Within SOGGA11, Ca6 Ga1 In1 O2 (Fm3̄m) (remark: doubtful: the cell and its end members may not have kept one structure) is found to have a mixing enthalpy with respect to Pm3̄m Ca₃InO and Pm3̄m Ca₃GaO of 2.110 meV/atom.